We ran r2SCAN0 on BaSr3Ca2O6 (C2/m) (remark: doubtful: it includes the strain energy of another functional's geometry) and found that its mixing energy relative to SrCaO2 and BaSrO2 in the P4/mmm structure is 3.339 meV per atom.
When Ba2Sr3CaO6 (C2/m) is calculated with PBEsol (remark: doubtful: the cell and its end members may not have kept one structure), the mixing energy relative to SrCaO2 and BaSrO2 in the P4/mmm structure is 1.133 meV per atom.